TiSe in P63/mmc
functional: GGA-PBEsol
formation energy per atom: -1.20 eV atom⁻¹
measured: TiSe (phase not stated): formation enthalpy -222 kJ/mol (298.15 K, provisional value, uncertainty 42 kJ/mol, phase homogeneity range uncertain, calorimetry)

GaTi4C2O in P-6m2, no. 187
functional: RPA@r2SCAN
formation energy per atom: -1.33 eV atom⁻¹

C6H14CuN4O12 in P-1
functional: rVV10
formation energy per atom: -0.86 eV atom⁻¹

Fe5Ge in P-3m1, no. 164
functional: mBEEF
remark: doubtful: it includes the strain energy of another functional's geometry
formation energy per atom: -0.12 eV atom⁻¹

CdAu5P in P4/mmm
functional: PBEsol+D3(BJ)
formation energy per atom: 0.01 eV atom⁻¹

Cu2LuMg in P4/mmm, no. 123
functional: GGA-PBEsol
formation energy per atom: -0.14 eV atom⁻¹

TiPtRu2Si4 in Pm
functional: r²SCAN
formation energy per atom: -0.62 eV atom⁻¹

Au15Pt in P-6m2, no. 187
functional: SevenNet-l3i5 (machine-learned potential)
formation energy per atom: 0.02 eV atom⁻¹

Cu4CdSrO6 in Pmm2, no. 25
functional: r²SCAN
formation energy per atom: -1.20 eV atom⁻¹

Ru2Ni2Ge3Si in Pm
functional: r²SCAN
formation energy per atom: -0.33 eV atom⁻¹

Sn4PbCdSe6 in C2/m
functional: TPSS
formation energy per atom: -0.50 eV atom⁻¹

Sr2TiSnO6 in Fm-3m
functional: SevenNet-0 (machine-learned potential)
formation energy per atom: -2.71 eV atom⁻¹

PdNiPt8La2 in P6_3/mmc, no. 194
functional: r2SCAN+rVV10
formation energy per atom: -0.75 eV atom⁻¹

Tl4Rh3 in R-3m, no. 166
functional: r²SCAN
formation energy per atom: 0.07 eV atom⁻¹

Ga2Hg2S3Se in R3m, no. 160
functional: SCAN+rVV10
remark: doubtful: it includes the strain energy of another functional's geometry
formation energy per atom: -0.26 eV atom⁻¹

Mo4TaTi in F-43m, no. 216
functional: GGA-PBEsol
formation energy per atom: 0.01 eV atom⁻¹

FeKF6 in R-3, no. 148
functional: vdW-DF-cx
remark: doubtful: it includes the strain energy of another functional's geometry
formation energy per atom: -2.35 eV atom⁻¹

Ag2Te2Se in C2/m, no. 12
functional: AM05
remark: doubtful: it includes the strain energy of another functional's geometry
formation energy per atom: 0.04 eV atom⁻¹

Al4Cu3Pt in Im-3m, no. 229
functional: r²SCAN
formation energy per atom: -0.43 eV atom⁻¹

MnCo2B4 in Immm
functional: r²SCAN
formation energy per atom: -0.28 eV atom⁻¹

PbZn2As3 in Cm, no. 8
functional: MACE-MPA-0 (machine-learned potential)
formation energy per atom: -0.03 eV atom⁻¹

ScBaGeF in P4/nmm, no. 129
functional: PET-MAD-S 1.6 (machine-learned potential)
formation energy per atom: -2.09 eV atom⁻¹

Mg2Zn2SeTe3 in P-4m2
functional: r²SCAN
formation energy per atom: -0.84 eV atom⁻¹

PdErO2 in R-3m, no. 166
functional: GGA-PBEsol
formation energy per atom: -2.07 eV atom⁻¹

Al4InRu5 in P4/mmm, no. 123
functional: r2SCAN+rVV10
remark: doubtful: it includes the strain energy of another functional's geometry
formation energy per atom: -0.54 eV atom⁻¹

SnPd2 in Cmc2_1, no. 36
functional: GGA-PBEsol
formation energy per atom: -0.52 eV atom⁻¹

PtSn2 in I4/mcm
functional: GGA-PBEsol
formation energy per atom: -0.37 eV atom⁻¹

NbCuTe2 in P21/m
functional: OFR2
remark: doubtful: it includes the strain energy of another functional's geometry
formation energy per atom: -0.38 eV atom⁻¹

La4GeZrO10 in Amm2, no. 38
functional: DFT-LDA
remark: doubtful: it includes the strain energy of another functional's geometry
formation energy per atom: -3.32 eV atom⁻¹

Cu4Si2TeSe5 in Cm
functional: HSE
formation energy per atom: -0.38 eV atom⁻¹

Mn3V2Ti3 in Immm, no. 71
functional: SOGGA
remark: doubtful: it includes the strain energy of another functional's geometry
formation energy per atom: -0.24 eV atom⁻¹

GaNb3C2 in P6_3/mmc, no. 194
functional: HSE
formation energy per atom: -0.72 eV atom⁻¹